1. hydroxylated monoclinic HfO2(-111) surface (2.3 terminal OH/nm², 2.3 bridging OH/nm²), surface Hf atom (bonded to 6 O, and to 2 F of the adsorbate; 2.0 Å below the adsorbate-free surface's top heavy atom) beside the adsorbed product of the step O-MoF5* + H2O → O-MoF4(OH)* + HF (earlier: MoF6 binds at O-H and loses F as HF), 0.76 nm⁻² coverage: r²SCAN ΔSCF on r²SCAN+rVV10 geometries (remark: its lab check passed, but had no case like this; the product may have lower forms; less sure for a transition metal in a compound) XPS chemical shift of Hf 4f7/2 from the substrate component 0.38 eV, Hf 4f7/2 core-level shift excluding final-state screening, relative to the same line of the substrate 0.26 eV, ΔBE_final(Hf 4f7/2) vs. substrate peak 0.12 eV